Within DFT-PBEsol, a (010)-oriented surface of InSc2BN4 [Cm] (slab thickness = 8.6 Å) is found to have a mean distance to the nearest neighbour of 1.770 Å, a distance between the film's outermost nuclei of 7.130 Å and a shortest distance between two atoms of 1.455 Å.

A (010)-oriented surface of GeSi2C2Sn [Cm] (slab thickness = 5.2 Å) was studied in DFT-PBEsol, where its density of states within about 0.2 eV of the Fermi level equals 0.400 states/eV per atom.

GeHfSn4N8 [Pm] was studied in DFT-PBE, where its calculated band gap equals 0.41 eV.

Ta_Nb (site 1 of 3) in WNb3 [Pmmm] (biaxially strained by -0.8% in the (100) plane ({110} in cubic notation), 8.33% replaced by tantalum) was studied in DFT-PBE, where its density of states within about 0.4 eV of the Fermi level equals 0.969 states/eV per atom.

Within PET-MAD-S 1.6 (machine-learned potential), Tl3SiF7 [P4/mbm] is found to have an energy of formation of -2.71 eV per atom.

Within MACE-MPA-0 (machine-learned potential), LaPd2Zn [P63/mmc] is found to have a lowest optical phonon at the zone centre (negative if imaginary) of 48.90 cm⁻¹.

A neutral Ti vacancy in rock-salt TiN [Fm-3m] (32-atom cell) was studied in DFT-PBEsol, where its density of states within about 0.4 eV of the Fermi level equals 0.409 states/eV per atom.

HfZrTiGeO8 [P222] was studied in PBEsol+U (remark: doubtful), where its hole mass (harmonic mean over directions) equals 2.571 m_e.